Crystal & Space group & Method & Result \\
\hline
Eu$_2$Co$_2$O$_2$SeS & #156 & DFT (r2SCAN) & number of electrons in occupied 2p states per O atom 4.9; occupied O 2p band center relative to the Fermi level -4.69 eV; number of electrons in occupied 4p states per Se atom 4.8; occupied Se 4p band center relative to the Fermi level -4.09 eV; number of electrons in occupied 3p states per S atom 4.8; occupied S 3p band center relative to the Fermi level -4.54 eV \\
Sr$_2$Pt$_3$ZnSn$_4$ & #115 & DFT (r2SCAN) & number of electrons in occupied 5p states per Sn atom 3.1; occupied Sn 5p band center relative to the Fermi level -3.09 eV \\
Mg$_2$RhGa$_6$ & #164 & DFT (r2SCAN) & number of electrons in occupied 4d states per Rh atom 8.5; occupied Rh 4d band center relative to the Fermi level -2.86 eV; number of electrons in occupied 4s states per Ga atom 1.1; occupied Ga 4s band center relative to the Fermi level -6.67 eV; number of electrons in occupied 4p states per Ga atom 2.3; occupied Ga 4p band center relative to the Fermi level -4.08 eV \\
In2GeF6 & Fm-3m & DFT (r2SCAN) & number of electrons in occupied 5s states per In atom 1.9; DOS-weighted average of E − E$_{VBM}$ over occupied In 5s states -0.84 eV; number of electrons in occupied 5p states per In atom 0.4; DOS-weighted average of E − E$_{VBM}$ over occupied In 5p states -3.87 eV; number of electrons in occupied 4s states per Ge atom 0.5; DOS-weighted average of E − E$_{VBM}$ over occupied Ge 4s states -8.59 eV \\
CrTeBr & P3m1 & r2SCAN+rVV10 & number of electrons in occupied 4p states per Br atom 5.4; DOS-weighted average of E − E$_{VBM}$ over occupied Br 4p states -4.02 eV \\
Pd3In8Ga & Pm-3m & DFT (r2SCAN) & number of electrons in occupied 4s states per Ga atom 1.1; occupied Ga 4s band center relative to the Fermi level -6.56 eV; number of electrons in occupied 4p states per Ga atom 2.4; occupied Ga 4p band center relative to the Fermi level -3.53 eV \\
V$_4$SiC$_3$ & #194 & DFT (r2SCAN) & number of electrons in occupied 3d states per V atom 3.9; occupied V 3d band center relative to the Fermi level -3.44 eV; number of electrons in occupied 3p states per Si atom 2.8; occupied Si 3p band center relative to the Fermi level -4.33 eV; number of electrons in occupied 2p states per C atom 3.3; occupied C 2p band center relative to the Fermi level -4.78 eV \\
C$_{12}$H$_{16}$AuS$_8$ & #1 & r2SCAN+rVV10 & number of electrons in occupied 5d states per Au atom 9.1; occupied Au 5d band center relative to the Fermi level -5.70 eV; number of electrons in occupied 2p states per C atom 3.2; number of electrons in occupied 1s states per H atom 0.6; occupied H 1s band center relative to the Fermi level -6.02 eV; number of electrons in occupied 3p states per S atom 4.1 \\